tetragonal Fe4CoB2P [#140] was studied in r²SCAN, where its mass density equals 7.35 g cm⁻³, its decomposition energy (negative if stable) equals 59 meV/atom, its cohesive energy of the solid equals 5.16 eV per atom and its N(E_F) equals 0.79 per eV per atom.